UTeS(100) surface [Pnma], outermost layer U, subsurface S
functional: r²SCAN
outward relaxation of surface U atoms relative to the slab center: -0.43 Å

NbSnS2(10-11) surface [P6_3/mmc], outermost layer a half layer of S, subsurface S and Nb
functional: r²SCAN
vacuum work function: 4.44 eV

MnK2F6(110) surface [Fm-3m], outermost layer 2 F, subsurface K2MnF2, from the bulk band edges
functional: r2SCAN+U
IP: 9.06 eV

GaInAg2O4(10-10) surface [P-3m1], outermost layer AgO2, subsurface InGa, from the bulk band edges
functional: HSE
IP: 6.42 eV

BaCaMgSbAs [Cmc21], (010) surface, ending in Ba over Sb
functional: r2SCAN+rVV10
E_surf: 0.72 J m-2

In2Ag2TeSe3 [C2], antisite Te on the Se sublattice, site 4c at 0.25 0.27 0.74, in the growth that favours it most
functional: r2SCAN+rVV10 with HSE06 band edges
defect formation energy E^f for a mid-gap Fermi level: 0.03 eV

ScAgBaSe3 [P2_1/m], F-on-Se substitution, site 2e at 0.54 0.25 0.36, in the growth that favours it most
functional: r2SCAN+rVV10 with HSE06 band edges
defect formation energy of the +1 charge state for E_F at the valence band edge: 0.86 eV
defect formation energy of the 0 charge state for E_F at the valence band edge: 2.25 eV

Ba2Ag2NiO2Se2 [I4/mmm]
functional: r²SCAN
E_hull: 62 meV per atom
cohesive energy (E_coh): 4.26 eV/atom
ρ_calc: 6.89 g/cm³